Simulation summary

Task: estimate the r²SCAN+U result for Sr2NiUO6 in C2/m.
Answer: E_form -3.0 eV/atom

Q: What does r²SCAN+rVV10 give for TlTmSe2 in R-3m?
A: The E_form is -1.6 eV/atom.

Q: What does PBE give for NaCoMn2O6 in Cm?
A: The E_form is -1.5 eV/atom.

Q: What does r²SCAN give for CrH2IO6 in P1?
A: The volume is 10 Å³/atom.